DFT results

Sn3Ge3P7N in P-6; DFT (PBEsol) (remark: doubtful: the cell and its end members may not have kept one structure); formation energy referenced to the P-6 phases of Sn3Ge3N8 and Sn3Ge3P8 -20.51 meV/atom